LAK predicts that CdInGaGeN<sub>4</sub> (space group I-4) has a hole mass (harmonic mean over directions) of 0.350 m_e.